| compound | system | method | d(Ni–Si) of the new bond in the first product [Å] | MBO(Ni–Si) for the new bond in the first product | Hirshfeld atomic charge of nickel in product 1 [e] | d(Si–N) of the new bond in the second product [Å] | Mayer bond index for the Si-N bond formed in the second product | Si Hirshfeld charge (product 2) [e] |
|---|---|---|---|---|---|---|---|---|
| gas-phase silylation Ni(Me-amd)2 + Si2H6 → Ni(Me-amd)(SiH3) + SiH3N(C(CH3)(NCH3))(CH3) | Me-amd: N,N'-dimethylacetamidinate | ωB97X-D3(BJ) | 2.33 | 0.98 | 0.28 | 1.76 | 1.14 | 0.32 |